Calculated properties

1. gallium nitride GaN (#186), wurtzite phase, under uniaxial compressive stress in the [0001] direction: r²SCAN d(Ga–N) of the most stretched bond at compressive strain εc = 0% 1.949 Å, d(Ga–N) of the most stretched bond at compressive strain εc = 0.8% 1.947 Å, d(Ga–N) of the most stretched bond at compressive strain εc = 2% 1.945 Å, d(Ga–N) of the most stretched bond at compressive strain εc = 4% 1.941 Å, d(Ga–N) of the most stretched bond at compressive strain εc = 6% 1.939 Å, d(Ga–N) of the most stretched bond at compressive strain εc = 8% 1.937 Å